Simulation summary

Ca₃VN₃ in Cmcm, #63 by a search for hops corrected in HSE06 (with a learned potential, which alone relaxed some or all structures) (remark: here with no correction for the supercell's size) -> HSE06-calculated migration energy Em of Cu_i along the easiest route 0.611 eV